According to r²SCAN, the (001) facet of SnGa<sub>2</sub>MoTa<sub>8</sub> [P4<sub>2</sub>/mmc, no. 131] has a surface energy of 2.24 J/m2.
At the r²SCAN level, the (211) facet of SiC (silicon carbide) [Pa-3, no. 205] shows a surface energy of 1.86 J/m2. In the lab, SiC (hexagonal, P63mc) shows a mean surface energy of 3 J/m².
At the r²SCAN level, the (100) surface of CdTiO3 [Pnma] shows a surface energy of 1.12 J/m2.
According to r²SCAN, the (210) facet of NbTiPbBaO<sub>6</sub> [F-43m, no. 216] has a surface energy of 1.10 J/m2.
According to r²SCAN, the (10-10) facet of wurtzite lanthanum nitride has a surface energy of 0.83 J/m2.
At the r²SCAN level, the (311) facet of HfRb<sub>2</sub>O<sub>3</sub> [Cmcm, no. 63] (remark: perhaps lowered by a distortion) shows a surface energy of 0.54 J/m2.
At the r2SCAN+rVV10 level, the (001) surface of Ga3OCl5 [P-1] shows a surface energy of 0.15 J/m2.
At the r²SCAN level, the (100) facet of Nb<sub>2</sub>Bi<sub>4</sub>CaO<sub>11</sub>Te [Pmc2<sub>1</sub>, no. 26] shows a surface energy of 0.41 J/m2.
At the r²SCAN level, the (210) facet of perovskite-type InSc<sub>3</sub>B shows a surface energy of 1.56 J/m2.
At the r2SCAN+rVV10 level, the (0001) facet of Mg<sub>3</sub>Si<sub>2</sub>Te<sub>6</sub> [R-3, no. 148] shows a surface energy of 0.40 J/m2.
At the r²SCAN level, the (01-11) facet of Al<sub>2</sub>CaGe<sub>2</sub> [P-3m1, no. 164] shows a surface energy of 0.65 J/m2.
According to r²SCAN, the (02-21) facet of IrRu<sub>3</sub>Sb<sub>9</sub>Te<sub>3</sub> [R3, no. 146] (remark: may be polar) has a surface energy of 0.88 J/m2.